Formula  Space group  System  Theory  Remark  log₁₀ of the permeability Φ (atoms m⁻¹ s⁻¹) at 100 °C  log₁₀ of the permeability Φ (atoms m⁻¹ s⁻¹) at 400 °C  log₁₀ of the permeability Φ (atoms m⁻¹ s⁻¹) at 800 °C
hexagonal Ti₅Si₃ (pentatitanium trisilicide)  #193  Nᵢ migration, parallel to [001] (fastest direction), N₂ pressure of 1 bar, dilute-solution approximation, ignoring compound precipitation  PBEsol + harmonic transition-state theory on rescaled r2SCAN geometries and vibrations  not checked against measurements; beyond the dilute limit, so only a formal value  28.3  23.4  21.2
hexagonal WC (tungsten carbide)  #187  Heᵢ migration, along the fastest direction [001], He pressure of 1 bar, assuming a dilute solution and no compound formation  r2SCAN+rVV10 + harmonic transition-state theory on rescaled r2SCAN geometries and vibrations  not checked against measurements  -73.3  -33.5  -15.0